Calculated properties

Task: estimate the transition-state theory on r2SCAN+rVV10 result for MoO2Br2 adsorbed on a full inhibitor layer of acetic acid (bound by AcOH + NH2* → C2H3O2* + NH3; 4.3 per nm²) on amorphous Si3N4 with surface densities of 4.3 NH2 and 4.3 NH per nm² (cell footprint 1.16 nm²) (remark: not checked against measurements; one patch of a glass that a learned potential made; the slab has a lower form; with estimated vibrations).
Answer: Arrhenius desorption activation energy of the intact molecule at 400 °C 0.99 eV, log10(ν_des / s⁻¹) for desorption of the intact molecule at 400 °C 17.7, base-10 logarithm of the rate constant for desorption of the intact molecule in s⁻¹ at 250 °C 8.1, base-10 logarithm of the rate constant for desorption of the intact molecule in s⁻¹ at 400 °C 10.3 and base-10 logarithm of the rate constant for desorption of the intact molecule in s⁻¹ at 550 °C 11.6

Q: What does transition-state theory on ωB97M-V//r2SCAN+rVV10 give for (ethylcyclopentadienyl)(pyrrolyl)ruthenium adsorbed on a full inhibitor layer of bis(dimethylamino)dimethylsilane (bound by SiMe2(NMe2)2 + H* → SiC4H12N* + C2H7N; 0.7 per nm²) on methylated amorphous SiO2 (a model of SiOCH), with 2.8 Si-CH3 and 1.4 OH per nm² (1.45 nm² cell) (remark: not checked against measurements; one patch of a glass that a learned potential made; the slab may have a lower form; with estimated vibrations)?
A: The Arrhenius desorption activation energy of the intact molecule at 250 °C is 0.68 eV, the base-10 logarithm of the rate constant for desorption of the intact molecule in s⁻¹ at 150 °C is 9.9, the base-10 logarithm of the rate constant for desorption of the intact molecule in s⁻¹ at 250 °C is 11.4 and the base-10 logarithm of the rate constant for desorption of the intact molecule in s⁻¹ at 350 °C is 12.5.

Q: What does transition-state theory on rev-vdW-DF2//r2SCAN+rVV10 give for MoCl5 adsorbed on a full inhibitor layer of acetylacetone (enol) (bound by Hacac → C5H7O2* + ½ H2; 2.7 per nm²) on pristine W(110) (cell footprint 1.48 nm²) (remark: not checked against measurements; the inhibitors move aside, over an unknown barrier; with estimated vibrations)?
A: The Arrhenius desorption activation energy of the intact molecule at 400 °C is 1.10 eV, the base-10 logarithm of the rate constant for desorption of the intact molecule in s⁻¹ at 250 °C is 8.0, the base-10 logarithm of the rate constant for desorption of the intact molecule in s⁻¹ at 400 °C is 10.4 and the base-10 logarithm of the rate constant for desorption of the intact molecule in s⁻¹ at 550 °C is 11.9.

Task: estimate the transition-state theory on r2SCAN+rVV10 result for (cyclopentadienyl)tris(dimethylamido)hafnium adsorbed on a full inhibitor layer of ethanethiol (bound by EtSH + OH* → C2H5S* + H2O; 3.3 per nm²), less one molecule per cell, on amorphous HfO2 surface with an OH density of 6.7 nm⁻² (cell footprint 1.19 nm²) (remark: not checked against measurements; one patch of a glass that a learned potential made; with estimated vibrations).
Answer: Arrhenius desorption activation energy of the intact molecule at 250 °C 1.10 eV, log10(ν_des / s⁻¹) for desorption of the intact molecule at 250 °C 19.1, base-10 logarithm of the rate constant for desorption of the intact molecule in s⁻¹ at 150 °C 6.0, base-10 logarithm of the rate constant for desorption of the intact molecule in s⁻¹ at 250 °C 8.5 and base-10 logarithm of the rate constant for desorption of the intact molecule in s⁻¹ at 350 °C 10.2

Task: estimate the transition-state theory on HSE06-D3(BJ)//r2SCAN+rVV10 result for Mo(CO)6 adsorbed on a full inhibitor layer of acetic acid (bound by AcOH + OH* → C2H3O2* + H2O; 5.4 per nm²), less one molecule per cell, on amorphous Al2O3 surface with an OH density of 7.2 nm⁻² (cell footprint 1.11 nm²) (remark: not checked against measurements; one patch of a glass that a learned potential made; the reference layer relaxed to a lower form; the slab has a lower form; with estimated vibrations).
Answer: Arrhenius desorption activation energy of the intact molecule at 250 °C 0.63 eV, base-10 logarithm of the rate constant for desorption of the intact molecule in s⁻¹ at 150 °C 8.9, base-10 logarithm of the rate constant for desorption of the intact molecule in s⁻¹ at 250 °C 10.4 and base-10 logarithm of the rate constant for desorption of the intact molecule in s⁻¹ at 350 °C 11.3

Q: What does transition-state theory on r2SCAN+rVV10 give for (cyclopentadienyl)tris(dimethylamido)hafnium adsorbed on a full inhibitor layer of 2,2,6,6-tetramethyl-3,5-heptanedione (enol) (bound by Hthd → C11H19O2* + ½ H2; 1.9 per nm²), less one molecule per cell, on bare Ru(0001) (1.57 nm² cell) (remark: not checked against measurements; with estimated vibrations)?
A: The Arrhenius desorption activation energy of the intact molecule at 250 °C is 2.30 eV, the log10(ν_des / s⁻¹) for desorption of the intact molecule at 250 °C is 23.9, the base-10 logarithm of the rate constant for desorption of the intact molecule in s⁻¹ at 150 °C is -3.6, the base-10 logarithm of the rate constant for desorption of the intact molecule in s⁻¹ at 250 °C is 1.7 and the base-10 logarithm of the rate constant for desorption of the intact molecule in s⁻¹ at 350 °C is 5.2.